{"compound": "Y2Pt3PdSi2", "space_group": "P3m1", "method": "PET-OMAD-S (machine-learned potential)", "bulk modulus [GPa]": 137}
{"compound": "MgRh3B", "space_group": "Amm2", "method": "DFT-PBEsol", "bulk modulus [GPa]": 197}
{"compound": "LaAgSe2", "space_group": "P2/m", "method": "DFT-PBEsol", "bulk modulus [GPa]": 48}
{"compound": "GaAl4Sb3As2", "space_group": "R3m", "method": "MACE-MPA-0 (machine-learned potential)", "bulk modulus [GPa]": 56}
{"compound": "Sr2IrPtGe6", "space_group": "Amm2", "method": "DFT-PBEsol", "bulk modulus [GPa]": 93}
{"compound": "Ge3S2Se4", "space_group": "P3m1", "method": "r²SCAN+rVV10", "bulk modulus [GPa]": 39}
{"compound": "AuPS2", "space_group": "Pm", "method": "rVV10", "bulk modulus [GPa]": 30}
{"compound": "ZnPbAs2", "space_group": "R3m", "method": "PET-OMat-S (machine-learned potential)", "bulk modulus [GPa]": 45}